Task: estimate the r2SCAN+rVV10 result for the etch step (*O)SiF3 + NH3(g) → *OH + SiF3(NH2)(g) (NH3 breaking the last Si-O back bond; once the site has reacted with 2 HF) on α-cristobalite SiO2(101) surface with 4.9 single silanols/nm² (cell area 1.63 nm²).
Answer: barrier ZPE correction (referenced to the adsorbed initial state) -0.07 eV, zero-point energy difference, transition state minus isolated reactants 0.09 eV, ZPE correction to the reactant adsorption energy 0.16 eV and zero-point contribution to ΔE_rxn from separated reactants to separated products 0.02 eV

Task: estimate the r2SCAN+rVV10 result for the etch step (*Si)2(*SiF)Si• + COF2(g) → (*Si)2(*SiF)SiF + COF(g) (the dangling bond taking F from COF2) on (2×1) Si(100) with F on every dimer atom, one each (1.18 nm² supercell).
Answer: ZPE correction to E_a (from the adsorbed state) -0.08 eV, zero-point contribution to the energy of the transition state above the separated reactants -0.05 eV, zero-point correction to the adsorption energy before reaction 0.03 eV and zero-point vibrational energy correction to the overall reaction energy, separated reactants to separated products -0.08 eV